Within TASK, interstitial H near the interface of amorphous ZrO2 on amorphous Al2O3 (0.6 Å into the amorphous Al2O3 from interface 1, bonded to 1 O at charge +1, bonded to 1 Al + 1 Zr at charge -1) (remark: one site in one model; the same calculation in HSE06 missed its lab check) is found to have a defect level (+1/-1) above E_V of a-ZrO2 of 3.27 eV.